First-principles data

- ordered CdSiP₀.₅Sb₀.₅As [C2]: GGA-PBEsol ΔEf -0.07 eV per atom
- AgCuF₆ [P312], +1.2% shear strain between [11-20] and [1-100]: r2SCAN+D4 magnetic moment per atom 0.00 μB per atom
- ScAl₅N₆ [P31m]: r²SCAN VRH shear modulus G 107.7 GPa, E_VRH 273.5 GPa, elastic stiffness c11 356.9 GPa, elastic stiffness c12 147.4 GPa, elastic stiffness c13 120.5 GPa
- K₂ScF₅ [P4/mmm]: r2SCAN+D3(BJ)-ATM (remark: without LO-TO splitting) highest optical phonon frequency at Γ 571 1/cm
- TiGe [P4/mmm]: HSE (remark: without LO-TO splitting) highest optical phonon frequency at Γ 290 1/cm
- MgCu₂Al [C2/m]: r²SCAN density of electronic states g(E) within roughly 0.4 eV on either side of the Fermi level 0.222 states/eV per atom, frequency of the highest optical mode at Γ in the computed cell 333.0 1/cm
- V₄AuGa [Cmmm]: DFT-LDA density of electronic states g(E) within roughly 0.2 eV on either side of the Fermi level 1.230 states/eV per atom
- Be₄Se₃O [P4̄3m], +2% uniaxial strain along [110], other dimensions held: DFT-LDA (remark: without LO-TO splitting) highest optical phonon frequency at Γ 650 1/cm